Simulation summary

We ran r2SCAN-L on PtAgCu6 in No. 123 and found that its density of states N(E) averaged over approximately EF ± 0.4 eV is 0.276 states/eV per atom.
When Sr2Pd5P2 in P4/mmm is calculated with r2SCAN+D3(BJ)-ATM, the density of states N(E) averaged over approximately EF ± 0.4 eV is 0.339 states/eV per atom.
We ran LDA on Ga2Al4N5As in No. 8 and found that its density of states N(E) averaged over approximately EF ± 0.4 eV is 0.041 states/eV per atom.
We ran GGA-PBEsol on Ti_Mo^0 (site 3 of 3) in TiMo3Ge7Si in No. 6 (24-atom supercell) and found that its density of states N(E) averaged over approximately EF ± 0.4 eV is 0.470 states/eV per atom.
We ran GGA-PBEsol on In_Au (next to 9 Au, 1 La and 4 Zn) in LaAu7Zn5 in No. 5 (1 in every 14 substituted) and found that its density of states N(E) averaged over approximately EF ± 0.4 eV is 0.362 states/eV per atom.
We ran HSE06 on ZrPtGa2 in No. 62 and found that its density of states N(E) averaged over approximately EF ± 0.4 eV is 0.172 states/eV per atom.
We ran r²SCAN on BaCu4P2 in R-3m and found that its density of states N(E) averaged over approximately EF ± 0.4 eV is 0.241 states/eV per atom.
When Ca2PtZn3Ga4 in P-4m2 is calculated with HISS, the density of states N(E) averaged over approximately EF ± 0.4 eV is 0.361 states/eV per atom.